Computed values

| compound | symmetry | functional | electron effective mass [mₑ] |
|---|---|---|---|
| MgZrN2 | I41/amd | r2SCAN | 0.29 |
| Cs2VSe3 | Cmcm | r2SCAN+rVV10 | 2.30 |
| TlIn2AlF6 | P-1 | r2SCAN | 0.52 |
| Ag3Sb3O6(PO4)2 | P21/c | r2SCAN | 0.36 |